Computed values

Q: What does DFT-r2SCAN give for Ta4VMn5 (space group P4/mmm)?
A: The a-axis length is 3.012 Å, the c-axis length is 15.04 Å, the ρ is 12.77 g/cm^3, the average nearest-neighbor distance is 2.600 Å, the min. Ta–1NN distance is 2.622 Å and the maximum first-shell bond length around tantalum is 3.060 Å.

Task: estimate the SevenNet-0 (machine-learned potential) result for AlSn3Y12 (space group P4/mmm).
Answer: enthalpy of formation -0.4 eV per atom

Q: What does rMS-RPBEl give for AuC2Fe4Ge (space group P-6m2)?
A: The enthalpy of formation is 0.1 eV per atom.

Q: What does DFT-r2SCAN give for Ba2CuPtSb2 (space group P-6m2)?
A: The enthalpy of formation is -1.0 eV per atom.

Task: estimate the DFT (LDA) result for CsSScSe (space group R3m).
Answer: average volume per atom 26 Å^3/atom

Q: What does HSE06+D3 give for Bi3SbSeTe5 (space group R3m)?
A: The theoretical energy gap is 0.8 eV.

Task: estimate the DFT-r2SCAN result for Mn4NbO9Ta (space group P3c1) (remark: doubtful).
Answer: harmonic mean of the directional hole effective masses 2.187 m_e

Task: estimate the DFT-r2SCAN result for Bi2InSn2Tl (space group Cm) (remark: doubtful: it includes the strain energy of another functional's geometry).
Answer: enthalpy of formation 0.2 eV per atom

Task: estimate the DFT-r2SCAN result for InN2Zr3 (space group P63/mmc) (external pressure of 12 GPa).
Answer: average volume per atom 15 Å^3/atom

Q: What does rigid-ion Morse (force field) give for ZnSnO3 (space group P4/mbm)?
A: The compression modulus is 154 GPa.

Q: What does PET-OMat-S (machine-learned potential) give for CrMoP8 (space group C2) (remark: without LO-TO splitting)?
A: The highest optical phonon frequency at Γ is 507 1/cm.

Task: estimate the DFT-PBEsol result for Bi4LiPt3Sr2 (space group P-4m2).
Answer: average volume per atom 25 Å^3/atom